compound & space group & experiment & method & remark & result \\
\hline
Co₂TaSbO₆ & P2₁ & - & r2SCAN+U+rVV10 & - & density ρ 7.53 g/cm3; decomposition energy (negative if stable) 127 meV/atom \\
SiSeS & P2₁/c & SiSeS (phase not stated): density = 2.63 g/cm³ (orthorhombic, shock-synthesised) & vdW-DF3-opt2 & - & density ρ 3.14 g/cm3; decomposition energy (negative if stable) 8 meV/atom \\
PbFe7Sc15InS32 & Cm & - & DFT-r2SCAN & the magnetic order is undecided & magnetic moment per atom 0.1 μB per atom \\
Pt₃Cu₂B & Cmcm & - & r2SCAN+D4 & - & density ρ 16.06 g/cm3; decomposition energy (negative if stable) 27 meV/atom; density of states at the Fermi level 0.29 per eV per atom \\
MoB₂O₆ & Pmn2₁ & - & r2SCAN+U+rVV10 & - & shear modulus 31 GPa; modulus of elasticity in tension 68 GPa \\
Ag2O3 & Fdd2 & density = 7.084 g/cm³ & DFT-r2SCAN & - & density ρ 7.00 g/cm3; decomposition energy (negative if stable) 86 meV/atom; cohesive energy Ec 2.90 eV/atom \\
MoO₃ & P6₃ & MoO3 (Pnma): density = 4.7 g/cm³ (298 K) & r2SCAN+U & - & density ρ 3.99 g/cm3; decomposition energy (negative if stable) 8 meV/atom \\
AuAl₃P₂Te₂ & P4̄m2 & - & r2SCAN+rVV10 & - & atomic volume 25 Å3/atom \\
Ti₃CN & P3₁12 & - & DFT-r2SCAN & - & density ρ 4.82 g/cm3; decomposition energy (negative if stable) -1 meV/atom; density of states at the Fermi level 0.35 per eV per atom \\
HfTi₂SnC₂Sb & P2/m & - & DFT-r2SCAN & - & density ρ 7.66 g/cm3; cohesive energy Ec 5.98 eV/atom; density of states at the Fermi level 0.241 per eV per atom \\
Ba₂GeTe₄ & P2₁/m & - & r2SCAN+rVV10 & - & magnetic moment per atom 0.0 μB per atom \\
GdPaHf6O16 & P1 & - & DFT-r2SCAN & - & calculated VBM–CBM gap 3.5 eV \\
CsSr₃Pd₈Ge₂As₆ & P4/mmm & - & DFT-PBEsol & - & E_f -0.7 eV/atom \\
Ba₂AgO₃ & Cmcm & - & DFT-r2SCAN & - & K0 79 GPa \\
InSnSbTe & R3m & - & r2SCAN+rVV10 & - & atomic volume 29 Å3/atom \\
(010)-oriented IrOsSbTeS₂ surface & P2₁ & - & r2SCAN+rVV10 & may be polar & surface energy σ 1.5 J/m^2 \\
NaReO4 & I41/a & - & DFT-HSE06 & - & calculated VBM–CBM gap 5.1 eV \\
zinc-blende MnN & F4̄3m & - & OFR2 & - & density ρ 5.82 g/cm3; density of states at the Fermi level 0.59 per eV per atom \\
VBO₄ & I4̄ & - & DFT-HSE06 & - & calculated VBM–CBM gap 4.5 eV \\
(0001)-oriented HfSbN surface & R3̄m & - & DFT-r2SCAN & - & work function 5.4 eV \\
KGaAs2O7 & P-1 & - & DFT-HSE06 & - & calculated VBM–CBM gap 5.1 eV \\
Y2O3 & R-3c & Y2O3 (Ia-3): band gap = 5.6 eV (approximate value) & DFT-PBEsol & - & calculated smallest direct gap 4.57 eV \\
(011)-oriented CrV₂O₅ surface & Cmcm & - & DFT-r2SCAN & - & surface energy σ 1.1 J/m^2 \\
Ga₅(As₄O₁₃)(AsO₄)₃ & P3 & - & DFT-HSE06 & - & calculated VBM–CBM gap 4.5 eV \\